Calculated properties

Task: estimate the r2SCAN meta-GGA result for GaSc₄YN₆ (Cmmm, #65).
Answer: volume 11.7 Å³ per atom

Task: estimate the MACE-MPA-0+D3(BJ) (machine-learned potential) result for cubic perovskite AlLaO₃ (ε_biax = +2.25% in the (001) plane, all other strains zero) (remark: without LO-TO splitting).
Answer: highest-frequency Γ mode without LO–TO splitting 637 1/cm